First-principles data

W (110), bare, reaction C8H10N* + H2O → PhNMe2 + OH* at a full inhibitor layer of N,N-dimethylaniline (bound by PhNMe2 → C8H10N* + ½ H2; 2.0 per nm²), supercell area of 1.48 nm² by RPBE//r²SCAN+rVV10 (remark: r2SCAN+rVV10 missed its lab check on layers' densities and losses; a higher saddle may lie on the way; a lower path may exist) -> activation energy from the adsorbed state 1.83 eV, ETS relative to the separated reactants 1.85 eV
Cu (111), bare, reaction CoCp(CO)2 → C7H4CoO2* + H* (by C-H scission; CoCp(CO)2 = dicarbonyl(cyclopentadienyl)cobalt), supercell area of 0.88 nm² by optB88-vdW//r²SCAN+rVV10 (remark: not checked against measurements) -> reaction energy to the adsorbed products, relative to the separated reactants -0.52 eV
Cu(111) (bare) versus SiOCH, represented by methylated amorphous SiO2 with 2.8 Si–CH3 and 1.4 OH per nm², initial uptake of dicarbonyl(cyclopentadienyl)(ethyl)ruthenium with no inhibitor, at 10 Pa precursor by transition-state theory on optB88-vdW//r²SCAN+rVV10 (no better than guessing on published processes) (remark: r2SCAN+rVV10 missed its lab check on sticking probabilities; first steps on ideal surfaces, not a film's selectivity; one patch of a glass that a learned potential made; the limits are for a further step that takes 1 s or no time; the slab may have a lower form; this approach missed its lab check on selectivity; uptake on Cu(111) may be too low) -> lower bound on the orders of magnitude by which uptake is faster on Cu(111) than on SiOCH at 150 °C 4.9, lower bound on the orders of magnitude by which uptake is faster on Cu(111) than on SiOCH at 250 °C 2.9, lower bound on the orders of magnitude by which uptake is faster on Cu(111) than on SiOCH at 350 °C 0.2
clean TiN(100), reaction Ru(tmm)(CO)3 → Ru(tmm)(CO)2* + CO* (Ru(tmm)(CO)3 = tricarbonyl(trimethylenemethane)ruthenium) at a full inhibitor layer of 1,3-dimethylimidazol-2-ylidene (bound by IMe → C5H7N2* + ½ H2; 3.4 per nm²), supercell area of 1.78 nm² by rev-vdW-DF2//r²SCAN+rVV10 (remark: not checked against measurements; an unconfirmed saddle; its electronic state is in doubt) -> ETS relative to the separated reactants 0.68 eV, activation energy from the adsorbed state 1.27 eV, TS energy on the inhibited surface relative to that on the uninhibited surface, each at its best site 0.98 eV
amorphous HfO2 with 6.7 OH per nm², reaction O-H* + LaCp3 → O-La(C5H5)2* + CpH (LaCp3 = tris(cyclopentadienyl)lanthanum) at a full inhibitor layer of aniline (bound by aniline + OH* → C6H6N* + H2O; 4.2 per nm²), 1.19 nm² cell by ωB97M-V//r²SCAN+rVV10 (remark: not checked against measurements; a surface atom is drawn up, over an unknown barrier; an unconfirmed saddle; one patch of a glass that a learned potential made) -> ETS relative to the separated reactants 2.10 eV, activation energy from the adsorbed state 3.24 eV, TS energy on the inhibited surface relative to that on the uninhibited surface, each at its best site 3.22 eV
Ru (0001), bare, H2 adsorbed on a full inhibitor layer of 1,3-dimethylimidazol-2-ylidene (bound by IMe → C5H7N2* + ½ H2; 3.8 per nm²), supercell area of 1.57 nm² by transition-state theory on rev-vdW-DF2//r²SCAN+rVV10 (remark: r2SCAN+rVV10 missed its lab check on layers' densities and losses) -> log10 k_des (k_des in s⁻¹) for desorption of the intact molecule at 150 °C 12.6, log10 k_des (k_des in s⁻¹) for desorption of the intact molecule at 250 °C 12.6, log10 k_des (k_des in s⁻¹) for desorption of the intact molecule at 350 °C 12.5, log10 k_des (k_des in s⁻¹) for desorption of the intact molecule at 450 °C 12.4
amorphous SiO2 with 4.1 OH per nm², reaction RuCpEt(CO)2 → Ru(C5H5)Et(CO)* + CO (RuCpEt(CO)2 = dicarbonyl(cyclopentadienyl)(ethyl)ruthenium) at a full inhibitor layer of bis(dimethylamino)dimethylsilane (bound by SiMe2(NMe2)2 + H* → SiC4H12N* + C2H7N; 2.1 per nm²), less one molecule per cell,, 1.45 nm² cell, gas at 10 Pa by transition-state theory on optB88-vdW//r²SCAN+rVV10 (remark: not checked against measurements; from a constrained structure, not a true saddle; one patch of a glass that a learned potential made; the reference layer relaxed to a lower form; the slab has a lower form; with estimated vibrations) -> log10 of the surface reaction rate constant relative to the adsorbed state, k in s⁻¹, T = 250 °C -11.1
a-MoO3 surface (4.1 OH nm⁻²) representing the native oxide of molybdenum, bis(ethylcyclopentadienyl)ruthenium adsorbed on a full inhibitor layer of 3-hexyne (bound by hexyne + H* → C6H11*; 2.7 per nm²), less one molecule per cell,, supercell area of 1.46 nm² by optB88-vdW//r²SCAN+rVV10 (remark: not checked against measurements; one patch of a glass that a learned potential made) -> E_ads of the molecule (negative = bound) -1.10 eV
dimerized Si(100)-(2×1) slab bearing one NH2 per dimer along one side of the row and one H per dimer along the other, tricarbonyl(trimethylenemethane)ruthenium adsorbed on a full inhibitor layer of butanethiol (bound by BuSH + NH2* → C4H9S* + NH3; 3.4 per nm²), less one molecule per cell,, supercell area of 1.18 nm² by rev-vdW-DF2//r²SCAN+rVV10 (remark: not checked against measurements) -> E_ads of the molecule (negative = bound) -0.55 eV
bare TiC(100), bis(cyclopentadienyl)ruthenium adsorbed, 1.21 nm² cell by r²SCAN+rVV10 (remark: not checked against measurements) -> E_ads of the molecule (negative = bound) -0.69 eV
amorphous Al2O3 with a surface F density of 7.2 nm⁻², reaction [C5H15NSi]* + HfCl4 → [C5H15NSi]·HfCl4 at a full inhibitor layer of (dimethylamino)trimethylsilane (bound by SiMe3(NMe2) → SiMe3(NMe2)*; 0.9 per nm²), lateral cell area 1.11 nm², under 10 Pa of gas by transition-state theory on rev-vdW-DF2//r²SCAN+rVV10 (remark: not checked against measurements; one patch of a glass that a learned potential made; the slab has a lower form; with estimated vibrations) -> common logarithm of the net per-site reaction rate in s⁻¹ at 150 °C, competition from other reactions ignored -15.4, common logarithm of the net per-site reaction rate in s⁻¹ at 250 °C, competition from other reactions ignored -12.5, common logarithm of the net per-site reaction rate in s⁻¹ at 350 °C, competition from other reactions ignored -10.6